Calculated properties

When LiAl(SO4)2 (space group P3, trigonal) is calculated with r²SCAN, the crystallographic density D_x is 1.94 g/cm3, the formation energy with respect to competing phases is 133 meV/atom and the cohesive energy (E_coh) is 4.71 eV atom⁻¹.